An Al atom (bonded to 5 O at 1.74 to 2.03 Å; 3.8 Å from the defect's centre; 1.4 Å into the amorphous Al2O3 from the interface) at an O vacancy with 2 N in place of 2 O beside it (charge +4; 0.9 Å into the amorphous Al2O3 from the interface) in a stack of amorphous Al2O3 film on bixbyite-phase In2O3(001) was studied in HSE06 ΔSCF (remark: atoms' shifts narrowly missed their lab check; one small model of the interface; includes a wider rearrangement of the stack; atoms move off their sites; the frozen core made Al's shifts 12% off in test molecules), where its EB − ⟨EB⟩ for Al 2p (average taken inside the amorphous Al2O3 without the defect) equals 0.24 eV. A C atom (bonded to 3 H and C) of intact adsorbed acetic acid on pristine am-Al2O3 surface (coverage 0.90 × 10¹⁴ cm⁻²) was studied in r2SCAN ΔSCF on r2SCAN+rVV10 geometries (remark: one small patch, and a learned potential made the glass; at best metastable, as a reacted form is lower), where its C 1s BE (vs. E_vac of the adsorbate-free surface, one-point calibration to experiment) equals 291.95 eV. the silyl-transfer reaction BBr3 + Si2Cl6 → BBr2SiCl3 + SiBrCl3 in the gas phase was studied in PBE0-D3(BJ)//ωB97X-D3(BJ) (remark: not checked against measurements), where its heat of reaction ΔH at 298 K equals -6.1 kJ mol⁻¹. Within r2SCAN on HSE06 geometries, a F–C defect pair (F(C)–C(Si)) in 4H-SiC (4H polytype, charge 0, spin 1/2, on the hexagonal site of Si and the quasi-cubic site of C, about Cs symmetry, nucleus: Si with 4 C at 1.89 to 1.93 Å, 3.02 Å from the atom with the most spin, mean of 2 alike) (remark: the isotropic part lacks core polarization) is found to have a ²⁹Si Fermi contact term of -22.4 MHz and a ²⁹Si anisotropic hyperfine parameter b (with A∥ = a + 2b) of -1.70 MHz.